Q: What does r2SCAN meta-GGA give for monoclinic Ca₃Fe₂Cu₂As₄ (calcium iron copper arsenide) [Pm, No. 6]?
A: The volume is 20 Å³ per atom.

Q: What does r2SCAN+U give for monoclinic Fe₂TcO₅ (iron technetium oxide) [C2/c, No. 15]?
A: The calculated band gap is 0.9 eV.

Q: What does r2SCAN meta-GGA give for tetragonal Mn₂Au₃Si (manganese gold silicide) [P4/nmm, No. 129]?
A: The volume is 16 Å³ per atom.

Q: What does r2SCAN meta-GGA give for the (110) face of cubic MnFeCoSi (manganese iron cobalt silicide) [F4̄3m, No. 216]?
A: The work function is 4.9 eV.